| compound | space group | case | method | remark | result | expt. |
|---|---|---|---|---|---|---|
| gallium oxide (Ga₂O₃) | R3̄c | same cell size and shape as Al₂O₃ | PET-MAD-S 1.6 (machine-learned potential) | - | second-order elastic constant C44 131.2 GPa | - |
| Pd | Fm-3m | - | DFT-PBEsol | - | second-order elastic constant C44 77.24 GPa | C44 72 GPa (cubic, single crystal, 298 K, adiabatic) |
| ordered Pd₂Ge₀.₅Si₀.₅ | Pmmn | P = 6 GPa | DFT-PBE | - | volume per atom 14.4 Å^3/atom | - |
| In₂BAlSb₄ | P4̄m2 | - | MACE-MPA-0 (machine-learned potential) | - | second-order elastic constant C44 24.35 GPa; Poisson's ratio (Hill) 0.334; H_V (empirical estimate) 2.791 GPa; aggregate compressional wave velocity V_P 3.750 km/s; transverse acoustic velocity v_T in polycrystalline form 1.872 km/s; θ_D from the mean sound velocity 201.9 K | - |
| Ca4Mn3O10 | I4/mmm | - | PBE+U | - | unit-cell parameter a 3.785 Å; lattice parameter c 26.83 Å | - |
| Li2NbBiO6 | R-3 | +0.8% biaxial strain in the (0001) plane | DFT-PBEsol | - | energy relative to the unstrained structure 0.708 meV per atom; mean in-plane stress σ_∥ (positive = tensile) 1.563 GPa | - |
| Al₃Sn intermetallic | Pm3̄n | - | DFT (r2SCAN) | doubtful | density of states within about 0.2 eV of the Fermi energy 0.556 states/eV per atom | - |
| ordered MoS₁.₅Te₀.₅ | P3m1 | - | DFT-PBEsol | - | theoretical band gap E_g 0.28 eV | - |
| strontium scandium titanium oxide (SrSc₂TiO₆) | R32 | - | DFT-PBE | - | volume per atom 13.0 Å^3/atom | - |
| rutile (TiO₂) | - | - | GW (G0W0@PBE) | - | theoretical direct band gap 3.253 eV | smallest direct gap 3.2 eV (rutile) |
| strontium niobium tin oxide (Sr₂NbSnO₆) | P4/mmm | - | SevenNet-l3i5 (machine-learned potential) | - | lowest zone-center optical phonon frequency (negative if imaginary) 44.23 1/cm | - |
| chromium titanium niobium nitride (CrTiNbN₃) | P3̄m1 | P3̄m1 atomic arrangement with 33% mixed pairs | PET-OMat-S (machine-learned potential) | - | G_H 121.8 GPa; polycrystalline Young's modulus (Hill) 314.5 GPa; max. Γ phonon freq. (computed cell) 585.1 1/cm; total-energy difference E − E(ordered P3m1) 0.038 meV per atom; Poisson's ratio (Hill) 0.291; aggregate compressional wave velocity V_P 7.886 km/s | - |
| titanium molybdenum nitride (TiMoN) | F222 | - | optB86b-vdW | - | density of states within about 0.4 eV of the Fermi energy 0.610 states/eV per atom | - |
| lithium manganese oxide (LiMn₄O₈) | R3̄m | - | DFT-PBEsol | doubtful: the cell may not be fully relaxed | lattice parameter c 15.01 Å; mean nearest-neighbour distance 1.923 Å; minimum distance from O to its nearest neighbors 1.892 Å; maximum distance from O to its first-shell neighbors 1.927 Å | - |
| strontium zirconium titanium oxide (Sr₂ZrTiO₆) | P4mm | - | MACE-MPA-0 (machine-learned potential) | - | ΔE_f -3.32 eV per atom | - |
| Al4B4N7As | Pmm2 | - | DFT (LDA) | - | hole eff. mass (directional harmonic avg.) 0.407 m_0 | - |